First-principles data

crystal  space group  theory  remark  lowest optical phonon at the zone centre (negative if imaginary) [cm⁻¹]
Ba$_4$AuAg$_2$  C2/m, monoclinic  PET-OMAD-S (machine-learned potential)  -  43.59
La$_4$GeSb  P2$_1$/m, monoclinic  SevenNet-l3i5 (machine-learned potential)  doubtful: it relaxed to a cell whose proportions differ from the given one's by over 8%  33.57
V$_4$NiGa  Cmmm, orthorhombic  PBEsol  -  137.7
CuAlSeTe  Cc, monoclinic  PBEsol  -  59.67
CsRbAuCl  R3m, rhombohedral  PET-OMAD-S (machine-learned potential)  -  44.95
MnNiSe3  R-3  PET-OMat-S (machine-learned potential)  -  87.14
RhTaO$_4$  P2/c, monoclinic  MACE-MPA-0 (machine-learned potential)  -  81.99
Ta$_4$WC$_5$  C2/m, monoclinic  PBEsol  -  65.51
V$_4$AgS$_8$  I-4m2, tetragonal  MACE-MPA-0 (machine-learned potential)  -  71.51
CaY$_2$Ru  P4/mmm, tetragonal  PET-MAD-S 1.6 (machine-learned potential)  -  70.46
VCu3O6  Cmc21  PET-OMat-S (machine-learned potential)  -  64.05
RbCoBiCl$_6$  P312, trigonal  SevenNet-0 (machine-learned potential)  -  33.24